First-principles data

## CaZn2In (Pmma)
r2SCAN meta-GGA results
quadrupole coupling size (In): 82.0 MHz
highest NQR line (In): 13.7 MHz